Task: estimate the r2SCAN result for Sc₂AgAl₂ (No. 127).
Answer: Bader volume averaged over Sc sites 13.0 Å3, Bader volume averaged over Ag sites 30.7 Å3 and Bader volume averaged over Al sites 20.7 Å3

Task: estimate the HSE06 result for BaH₂Cl₄ (No. 70).
Answer: computed E_g (direct) 6.99 eV and computed energy gap including spin-orbit interaction 6.92 eV

Task: estimate the r2SCAN result for In₂Ti₃S₈ (No. 12).
Answer: principal EFG component V_zz at the In site 5.57 ×10²¹ V/m², asymmetry parameter of the electric field gradient at In 0.20, abs(C_Q) for In 104 MHz and highest ν_NQR(In) 17.3 MHz

Task: estimate the r2SCAN result for W₄Cr₃ (No. 191).
Answer: Bader volume averaged over W sites 16.4 Å3 and Bader volume averaged over Cr sites 11.0 Å3

Task: estimate the r2SCAN result for Sr₂EuPtO₆ (No. 14).
Answer: principal EFG component V_zz at the Sr site -4.32 ×10²¹ V/m², asymmetry parameter of the electric field gradient at Sr 0.29, abs(C_Q) for Sr 31.9 MHz and highest ν_NQR(Sr) 5.27 MHz

Task: estimate the r2SCAN+rVV10 shifted to the HSE06 gap result for K₂NdErSe₄ (No. 10) (remark: 4f levels left out).
Answer: computed energy difference ΔE (absorption onset minus band gap) 0.62 eV, energy at which direct absorption first reaches 10 per micrometre 3.45 eV, α at 589 nm (direct transitions only) 0.00 per μm and maximum theoretical PV efficiency for a 0.5-micrometer-thick absorber (direct absorption only) 3.1 %

Task: estimate the r2SCAN result for La₂MgRuO₆ (No. 148).
Answer: elastic stiffness constant C15 -0.6 GPa

Task: estimate the r2SCAN result for Ru₂InSn (No. 225).
Answer: unscreened intraband plasma energy 5.80 eV, lowest bulk plasmon energy 16.49 eV, solar absorptance α_s (opaque) 47 %, fraction of daylight transmitted by a 10-nm-thick film 26 % and average interband contribution to Im(ε) in the 800–2500 nm range 6.3

Task: estimate the r2SCAN result for RbErO₂ (No. 166).
Answer: Rb 4p PDOS per atom integrated over occupied states 5.9, mean energy of the filled rubidium 4p states measured from the valence band edge -10.02 eV, Er 5d PDOS per atom integrated over occupied states 1.3, mean energy of the filled erbium 5d states measured from the valence band edge -1.66 eV, O 2p PDOS per atom integrated over occupied states 5.1 and mean energy of the filled oxygen 2p states measured from the valence band edge -1.11 eV

Task: estimate the r2SCAN+U result for Sr4CoFeO8 (Cmmm).
Answer: Bader volume averaged over Sr sites 16.1 Å3, Bader volume averaged over Co sites 7.1 Å3, Bader volume averaged over Fe sites 6.3 Å3 and Bader volume averaged over O sites 13.3 Å3

Q: What does r2SCAN+U give for Cu₃NiF₆ (No. 2)?
A: The elastic stiffness constant C24 is 4.2 GPa, the elastic stiffness constant C25 is 12.1 GPa, the elastic stiffness constant C26 is 6.4 GPa, the elastic stiffness constant C34 is -0.3 GPa, the elastic stiffness constant C35 is 12.6 GPa and the elastic stiffness constant C36 is 8.7 GPa.

Task: estimate the r2SCAN result for MgZrCo₄ (No. 216).
Answer: minimum Co–Co interatomic distance 2.42 Å, Mg–Co nearest-neighbor distance 2.85 Å and Zr–Co nearest-neighbor distance 2.85 Å

Q: What does r2SCAN give for Sr7La (Fm-3m)?
A: The Re ε_r at 633 nm wavelength is -6.8 and the imaginary permittivity ε″ at 633 nm is 10.

Q: What does HSE06 give for K₂SnAsO (No. 11)?
A: The computed E_g is 0.00 eV.

Q: What does r2SCAN give for SrAu₃Sc₄O₁₂ (No. 204)?
A: The reflectance at 450 nm is 22 %, the reflectance at 550 nm is 17 %, the reflectance at 633 nm is 16 % and the reflectance at 650 nm is 16 %.

Q: What does r2SCAN+U give for CaMg₁₄CrO₁₆ (No. 47)?
A: The electron effective mass m* is 0.66 m_0.